Computed values

When ordered Na0.5Li0.5KS (C2) is calculated with B1WC, the calculated bandgap is 3.30 eV.